First-principles data

Calculations on the Si vacancy on Si-terminated C40 NbSi2(10-11) (top atoms shifted to the lowest form found in the cut's own cell) with r2SCAN (remark: not checked against measurements; its lowest form is 2 × Si vacancy plus Si adatom; this form of the face wouldn't be stable in equilibrium) yield an effective formation energy (against the bulk, stoichiometric crystal at 300 °C) of 0.20 eV. Calculations on HCOOH(ads) → COOH(ads) + H(ads) on Mo(110) at a N(CH3)2 precoverage of 2.7 nm⁻² (slab area 1.12 × 10⁻¹⁴ cm² per cell) with RPBE//rev-vdW-DF2 yield an activation barrier from the adsorbed reactant of 0.21 eV, a reverse activation barrier from the separately adsorbed products of 1.07 eV and an energy of the transition state less that on the clean surface, both relative to the gas of 0.16 eV. Calculations on Ti(C6H6)2(g) + 2 SiH4(g) → TiSi2(s) + C6H6(g) + 3 C2H2(g) + 4 H2(g) with CCSD(T) with measured sublimation enthalpies and rev-vdW-DF2's formation energy of the solid yield a reaction enthalpy at 298 K of 4.20 eV. Calculations on the etch step (*O)SiF3 + HCl(g) → *OH + SiClF3(g) (HCl breaking the last Si-O back bond; once the site has reacted with 2 HF) on amorphous SiO2 slab carrying 4.1 F atoms per nm² of surface (reaction site: Si, initial bonds to F: 1.56, 1.57 and 1.57 Å, to O: 1.60 Å, bond broken: 1.60 Å, cell area: 1.45 nm²) with HSE06-D3(BJ)//r²SCAN+rVV10 with a CCSD(T) cluster correction (remark: r2SCAN+rVV10 missed its lab check on barriers; one patch of a glass that a learned potential made; one site of one small amorphous model; the surface is metastable, as it has a lower form) yield an activation barrier (from the adsorbed state) of 1.72 eV, a transition-state energy (relative to the separated reactants) of 1.51 eV, a reverse barrier (from the adsorbed products) of 1.28 eV and an overall barrier (largest rise from any state to a later one, desorption included) of 1.72 eV. Calculations on the reaction HfCpCl3* → HfCpCl2* + Cl* on Si-terminated HfSi(210) (axes b < c < a) with optB88-vdW//rev-vdW-DF2 (remark: this method puts whole depositions too far uphill) yield a reaction energy (each species adsorbed separately) of -0.34 eV. Calculations on an F-containing O vacancy near the interface of Al2O3 on an Ga-terminated GaAs(001) surface (0.1 Å into the amorphous Al2O3 from interface 1, the upper cation-terminated (001) face of GaAs against Al2O3) with HSE06 (remark: one site in one model; includes a wider rearrangement of the stack; not checked against measurements) yield a binding energy (positive if bound) relative to a free F atom (charge +1 before and after) of 5.29 eV and a binding energy (positive if bound) relative to a free F atom (charge 0 before and after) of 4.42 eV. With harmonic transition-state theory on RPBE//rev-vdW-DF2, we obtain for the reaction CH3OH* → CH2OH* + H* on Ir(211) precovered with 1.6 hfac per nm² (1.82 nm² cell, hfac: hexafluoroacetylacetonate) a log10 of the forward rate constant in s⁻¹ (200 °C) of 7.0, a log10 of the forward rate constant in s⁻¹ (300 °C) of 7.9, a log10 of the forward rate constant in s⁻¹ (400 °C) of 8.6 and a log10 of the backward rate constant in s⁻¹ (300 °C, per site at unit coverages) of 3.6. With transition-state theory on ωB97M-V//r²SCAN+rVV10, we obtain for the etch step *GaF2 + HF(g) → *GaF2-F + H (on 1 P), where F is shared with Ga (HF splitting its H-F bond; once the site has reacted with 2 HF) on bare GaP(110) (1.25 nm² cell) (remark: not checked against measurements; a barrierless path may exist) a log10 of the rate constant of crossing the barrier in s⁻¹ (from an intermediate, 25 °C) of 4.2, a log10 of the rate constant of crossing the barrier in s⁻¹ (from an intermediate, 250 °C) of 7.7 and a log10 of the rate constant of crossing the barrier in s⁻¹ (from an intermediate, 600 °C) of 9.6. Calculations on La on Zr's site next to a vacancy of O in monoclinic ZrO2 (P21/c) (charge 0, spin 1/2, on the O site with 3 Zr at a mean 2.09 Å, about C1 symmetry, nucleus: Zr with 6 O at 2.03 to 2.28 Å, with the most spin) with r²SCAN on HSE06 geometries (remark: hardly checked against measurements for such a metal; the orbital term is left out, and may be large; the isotropic part lacks core polarization; in a test radical the isotropic part was over 25% off the all-electron value) yield an axial ⁹¹Zr hyperfine coupling b (A∥ = a + 2b) of -14.1 MHz. With r²SCAN+rVV10 with HSE06 band edges, we obtain for the point defect Fe_Bi in rhombohedral Bi2Te3 (dopant-favourable growth limit, (Δμ_Fe, Δμ_Bi) = (-0.1, -0.52) eV with respect to the elements) (remark: not checked against measurements) a formation energy with Fermi level at valence band top (charge -1) of 1.04 eV, a formation energy with Fermi level at valence band top (charge -2) of 2.17 eV and a formation energy with Fermi level in mid gap of 0.62 eV. Calculations on the dissociation of adsorbed CHCHCCHCHCHC into adsorbed CHCCHCHCHC and CH on Ni/Si-terminated NiSi(010) (lattice parameters b < a < c) with r²SCAN+rVV10//rev-vdW-DF2 (remark: not checked against measurements; the surface itself rearranges) yield a reaction energy (each species adsorbed separately) of 0.35 eV. With HSE06, we obtain for interstitial C near the interface of SiO2 on the polar faces of 4H-SiC (4.5 Å into the amorphous SiO2 from interface 2, the C face, (000-1), of 4H-SiC against SiO2, bonded to 1 O + 1 Si at charge +2, bonded to 1 O + 2 Si at charge -2) (remark: one site in one model; one charge is only metastable; includes a wider rearrangement of the stack; not converged with the cell's size; this method missed its lab check; includes rebonding) a vertical level above valence band of 4H-SiC (charge +2 to +1) of 2.95 eV, a relaxation energy after the vertical transition (charge +2 to +1) of 3.02 eV and a mass-weighted displacement ΔQ between the charge states (+2/+1) of 8.1 amu^½ Å. With r²SCAN + Kubo-Greenwood on PBEsol geometries, we obtain for Ta randomly substituted for Al in AlNi (No. 221) (6% of Al sites or 2.8 defects per 100 total sites, initial magnetic moments parallel, no phonons, isotropic average) (remark: this functional tends to overestimate metals' moments) a residual resistivity of one spin channel alone (spin parallel to the starting moments) of 59 μΩ cm and a residual resistivity of one spin channel alone (spin antiparallel to the starting moments) of 59 μΩ cm. With r2SCAN, we obtain for interstitial H in amorphous Ga-Zn oxide (Ga:Zn = 2:1) (Fermi level at the conduction band minimum, against ½H2) (remark: a learned potential made the glass; the activation energy is too high, to judge by measurements) a standard deviation over samples of the lowest formation energy plus long-range migration barrier (charge +1) of 0.17 eV. Calculations on a Ca_Ga-Ge_Ga pair in β-Ga2O3 (No. 12) (defect charge 0, Ga sites with CN = 6 (host Ga–O 1.94–2.07 Å) and CN = 4 (host Ga–O 1.84–1.87 Å)) with r2SCAN (remark: such values missed their lab check) yield an initial-state O 1s binding-energy shift from the perfect crystal (one atom 3.4 Å from the defect's centre, the lower in value of 2 sorts there) of -0.83 eV, an initial-state O 1s binding-energy shift from the perfect crystal (one atom 3.4 Å from the defect's centre, the higher in value of 2 sorts there) of -0.55 eV, an initial-state O 1s binding-energy shift from the perfect crystal (one atom 3.8 Å from the defect's centre) of -0.61 eV and an initial-state O 1s binding-energy shift from the perfect crystal (one atom 4.9 Å from the defect's centre) of 0.09 eV. With PBEsol, we obtain for the close-packed step with a triangular microfacet (type B) between (111) terraces of Co (No. 225) (no reconstruction, monolayer-high, from the (331) vicinal surface with 5.0 Å wide terraces) (remark: the same calculation in r2SCAN+rVV10 missed its lab check) a step formation energy per period of 469 meV and a step formation energy per length of 191.4 meV/Å.